Simulation summary

rev-vdW-DF2 gives SiH2OC(CH3)(CHC(CH3)(O)) adsorbed on Ir(111) (remark: a pose with a barely broken bond is lower; some starts fell apart, so it may be short-lived) a longest intra-adsorbate Si-H bond length of 1.51 Å.
rev-vdW-DF2 gives SiH₄ coadsorbed with a pre-existing acetylacetonate adlayer (1.9 acac per nm²) on a Ni/Si-terminated NiSi(111) slab (1.54 nm² cell, acac: acetylacetonate) a longest intra-adsorbate Si-H bond length of 1.50 Å.
rev-vdW-DF2 predicts that Si₃H₈ on the Si-terminated (101̄2) surface of TaSi₂ precovered with 9.2 Cl/nm² (slab area 1.53 × 10⁻¹⁴ cm² per cell) (remark: the surface itself rearranges; it may split as it lands; may include a further rebuilding of the surface; the layer is metastable) has a longest intra-adsorbate Si-H bond length of 1.50 Å and a Si–Si bond distance in the adsorbate of 2.35 Å.
rev-vdW-DF2 gives SiH₃N(CH₃)₂ adsorption on Si-terminated MnP-type RhSi(011), axes ordered b < a < c (remark: some starts fell apart, so it may be short-lived) a longest intra-adsorbate Si-H bond length of 1.79 Å.
rev-vdW-DF2 predicts that SiH3N(C(CH3)(NCH(CH3)2))(CH(CH3)2) adsorbed on Ni-terminated δ-Ni2Si(100) (axes b < a < c) has a longest intra-adsorbate Si-H bond length of 1.76 Å.
rev-vdW-DF2 predicts that SiH2N(CH3)2 adsorbed on Si-terminated C49-TiSi2(021) (axes a < c < b) has a longest intra-adsorbate Si-H bond length of 1.61 Å.